Within RPBE on rescaled r2SCAN geometries, a free-standing 0.57 nm diameter [010] nanowire of Ni2Si in Pnma (9 atoms per repeat, as Ni6Si3) (remark: functionals differ widely on its moments) is found to have a largest atomic moment, m_max of 0.18 μB, a lowest site magnetic moment (largest moment taken as positive) of -0.01 μB and a net magnetic moment per 9-atom cell (sum of atomic moments) of 0.46 μB.
A suspended (001)-oriented film, 0.57 nm in thickness, of tetragonal P1 Ta1 in I41md (asymmetric slab of 4 atomic layers, ordered H adlayer (9 atoms/nm²) on the Ta-terminated top surface) was studied in r²SCAN (remark: the relaxation wasn't fully converged; magnetic here, unlike the bulk, perhaps spuriously; functionals differ widely on its moments), where its largest atomic moment, m_max equals 0.27 μB, its lowest site magnetic moment (largest moment taken as positive) equals -0.01 μB and its net magnetic moment per 5-atom cell (sum of atomic moments) equals 0.34 μB.
A suspended (111)-oriented film, 0.4 nm in thickness, of cubic Ni in Fm-3m (2-atomic-layer-thick film) was studied in RPBE on rescaled PBEsol geometries, where its largest atomic moment, m_max equals 0.73 μB and its net magnetic moment per 2-atom cell (sum of atomic moments) equals 1.46 μB.
Within r²SCAN, a free-standing [001] nanowire (d = 0.92 nm) of orthorhombic Hf1 Si2 in Cmcm (Hf5Si10 per period, 15 atoms in total) (remark: partly reconstructed from the ideal cut; magnetic here, unlike the bulk, perhaps spuriously) is found to have a largest atomic moment, m_max of 0.35 μB, a lowest site magnetic moment (largest moment taken as positive) of -0.01 μB and a net magnetic moment per 15-atom cell (sum of atomic moments) of 0.51 μB.
A free-standing [111] nanowire (d = 1.47 nm) of cubic Al1 Co1 in Pm-3m (Al37Co37 per period, 74 atoms in total) was studied in r2SCAN on rescaled PBEsol geometries (remark: functionals differ widely on its moments), where its largest atomic moment, m_max equals 1.26 μB, its lowest site magnetic moment (largest moment taken as positive) equals -0.30 μB and its net magnetic moment per 74-atom cell (sum of atomic moments) equals 19.20 μB.
A suspended (110)-oriented film, 1.87 nm in thickness, of cubic N1 Ta1 in Fm-3m (12-atomic-layer-thick film) was studied in r²SCAN (remark: magnetic here, unlike the bulk, perhaps spuriously), where its largest atomic moment, m_max equals 0.32 μB, its lowest site magnetic moment (largest moment taken as positive) equals -0.01 μB and its net magnetic moment per 24-atom cell (sum of atomic moments) equals 0.72 μB.
A suspended (100)-oriented film, 0.67 nm in thickness, of tetragonal Nb1 P1 in I41md (4-atomic-layer slab, ordered O adsorption on the top side at a coverage of 2.6 × 10¹⁴ atoms/cm²) was studied in r²SCAN (remark: magnetic here, unlike the bulk, perhaps spuriously; functionals differ widely on its moments), where its largest atomic moment, m_max equals 0.37 μB, its lowest site magnetic moment (largest moment taken as positive) equals -0.08 μB and its net magnetic moment per 17-atom cell (sum of atomic moments) equals 0.32 μB.
A free-standing [110] nanowire (d = 0.87 nm) of cubic Co in Fm-3m (14 atoms per unit cell) was studied in GGA-PBEsol (remark: a lower magnetic state may have been missed), where its largest atomic moment, m_max equals 1.80 μB, its lowest site magnetic moment (largest moment taken as positive) equals 1.63 μB and its net magnetic moment per 14-atom cell (sum of atomic moments) equals 24.00 μB.
A free-standing [111] nanowire (d = 1 nm) of cubic Al1 Sc1 in Pm-3m (Al12Sc12 per period, 24 atoms in total) was studied in RPBE on rescaled r2SCAN geometries (remark: partly reconstructed from the ideal cut), where its largest atomic moment, m_max equals 0.36 μB, its lowest site magnetic moment (largest moment taken as positive) equals -0.02 μB and its net magnetic moment per 24-atom cell (sum of atomic moments) equals 1.97 μB.
A suspended (111)-oriented film, 1.69 nm in thickness, of cubic Hf1 N1 in Fm-3m (13 atomic layers, symmetric Hf termination) was studied in r²SCAN (remark: magnetic here, unlike the bulk, perhaps spuriously; functionals differ widely on its moments), where its largest atomic moment, m_max equals 0.33 μB, its lowest site magnetic moment (largest moment taken as positive) equals -0.03 μB and its net magnetic moment per 13-atom cell (sum of atomic moments) equals 0.62 μB.
Within r²SCAN, cleavage through a sheet of Ca on Rh sites in the (111) plane of Rh in Fm-3m (4.0 Ca per nm² or 1 per 4 primitive cells of the plane, neutral cell, cut between atomic planes 2.19 Å apart) (remark: r2SCAN probably overstates the clean faces' magnetism) is found to have a largest local moment μ_max for a cleavage gap opened by 2.2 Å without relaxation of 0.43 μB and a max. atomic magnetic moment (rigid cleavage, fully separated) of 0.45 μB.
A suspended (100)-oriented film, 0.69 nm in thickness, of cubic Al2 Sc1 in Fd-3m (7 atomic layers, symmetric Al termination) was studied in r²SCAN (remark: the relaxation wasn't fully converged; magnetic here, unlike the bulk, perhaps spuriously; functionals differ widely on its moments), where its largest atomic moment, m_max equals 0.28 μB, its lowest site magnetic moment (largest moment taken as positive) equals 0.00 μB and its net magnetic moment per 11-atom cell (sum of atomic moments) equals 0.74 μB.
Within r²SCAN, a free-standing [001] nanowire (d = 1.27 nm) of tetragonal Al1 Ti1 in P4/mmm (Miller indices of the 4-atom cell, 32 atoms per periodic unit, composition Al16Ti16) (remark: magnetic here, unlike the bulk, perhaps spuriously) is found to have a largest atomic moment, m_max of 1.31 μB, a lowest site magnetic moment (largest moment taken as positive) of -0.83 μB and a net magnetic moment per 32-atom cell (sum of atomic moments) of 8.12 μB.
A free-standing [10-10] nanowire (d = 0.46 nm) of hexagonal Al3 Ir1 in P63/mmc (Al6Ir2 per period, 8 atoms in total) was studied in r²SCAN (remark: partly reconstructed from the ideal cut; magnetic here, unlike the bulk, perhaps spuriously), where its largest atomic moment, m_max equals 0.12 μB, its lowest site magnetic moment (largest moment taken as positive) equals 0.05 μB and its net magnetic moment per 8-atom cell (sum of atomic moments) equals 0.54 μB.
A free-standing [100] nanowire (d = 0.81 nm) of cubic Os1 Si1 in Pm-3m (Os6Si6 per period, 12 atoms in total) was studied in RPBE on rescaled r2SCAN geometries (remark: functionals differ widely on its moments; its moments gain little, and may vanish with more k-points), where its largest atomic moment, m_max equals 0.00 μB.
(100) cleavage through a layer of substitutional Mn on Mo sites in cubic Mo in Im-3m (1 Mn per 4 primitive in-plane unit cells (planar density 2.52 × 10¹⁴ cm⁻²), electrically neutral cell, fracture plane between layers initially 1.58 Å apart) was studied in r²SCAN (remark: r2SCAN probably overstates the clean faces' magnetism), where its max. atomic magnetic moment (rigid cleavage, fully separated) equals 3.96 μB.
A free-standing [001] nanowire (d = 0.58 nm) of orthorhombic Ru2 Si1 in Pnma (Ru10Si5 per period, 15 atoms in total) was studied in r²SCAN (remark: partly reconstructed from the ideal cut; magnetic here, unlike the bulk, perhaps spuriously; functionals differ widely on its moments), where its largest atomic moment, m_max equals 0.66 μB, its lowest site magnetic moment (largest moment taken as positive) equals -0.56 μB and its net magnetic moment per 15-atom cell (sum of atomic moments) equals 1.80 μB.
A free-standing 1.02 nm diameter [100] nanowire of TiSi in Pnma (36 atoms per repeat, as Ti18Si18) was studied in PBEsol on rescaled r2SCAN geometries (remark: functionals differ widely on its moments), where its largest atomic moment, m_max equals 0.00 μB.
Within r²SCAN, (111) cleavage through a layer of substitutional As on Si sites in cubic Si in Fd-3m (1 As per 2 primitive in-plane unit cells (planar density 3.9 × 10¹⁴ cm⁻²), electrically neutral cell, fracture plane between layers initially 2.36 Å apart) is found to have a largest local moment μ_max for a cleavage gap opened by 0.65 Å without relaxation of 0.11 μB, a largest local moment μ_max for a cleavage gap opened by 0.9 Å without relaxation of 0.18 μB, a largest local moment μ_max for a cleavage gap opened by 1.4 Å without relaxation of 0.23 μB, a largest local moment μ_max for a cleavage gap opened by 2.2 Å without relaxation of 0.26 μB and a max. atomic magnetic moment (rigid cleavage, fully separated) of 0.26 μB.
A free-standing [100] nanowire (d = 0.94 nm) of tetragonal Al3 Zr1 in I4/mmm (D0₂₃ structure, 16 atoms per repeat unit, composition Al12Zr4) was studied in r²SCAN (remark: magnetic here, unlike the bulk, perhaps spuriously; its moments gain little, and may vanish with more k-points), where its largest atomic moment, m_max equals 0.12 μB, its lowest site magnetic moment (largest moment taken as positive) equals -0.01 μB and its net magnetic moment per 16-atom cell (sum of atomic moments) equals 0.36 μB.
A free-standing 1.66 nm diameter [10-10] nanowire of MoP in P-6m2 (84 atoms per repeat, as Mo42P42) was studied in PBEsol on rescaled r2SCAN geometries (remark: functionals differ widely on its moments), where its largest atomic moment, m_max equals 0.00 μB.
A free-standing 0.84 nm diameter [110] nanowire of Ta2Si in I4/mcm (30 atoms per repeat, as Ta20Si10) was studied in PBEsol on rescaled r2SCAN geometries (remark: partly reconstructed from the ideal cut), where its largest atomic moment, m_max equals 0.07 μB, its lowest site magnetic moment (largest moment taken as positive) equals -0.01 μB and its net magnetic moment per 30-atom cell (sum of atomic moments) equals 0.28 μB.
Decohesion between adjacent (111) planes in cubic Ni3 Si1 in Pm-3m (AuCu₃-type structure, d = 2.00 Å at the cleavage plane, both halves Ni+Si-terminated) was studied in r²SCAN (remark: r2SCAN probably overstates the clean faces' magnetism), where its largest local moment μ_max for a cleavage gap opened by 0.45 Å without relaxation equals 0.11 μB, its largest local moment μ_max for a cleavage gap opened by 0.6 Å without relaxation equals 0.10 μB, its largest local moment μ_max for a cleavage gap opened by 2.6 Å without relaxation equals 0.27 μB, its largest local moment μ_max for a cleavage gap opened by 3.6 Å without relaxation equals 0.29 μB and its max. atomic magnetic moment (rigid cleavage, fully separated) equals 0.29 μB.
Decohesion between adjacent (100) planes in cubic Te1 Zn1 in F-43m (complementary Zn- and Te-terminated surfaces, initial interplanar distance 1.53 Å at the cleavage plane) was studied in r²SCAN (remark: may depend on the slab's thickness), where its max. atomic magnetic moment (rigid cleavage, fully separated) equals 0.23 μB.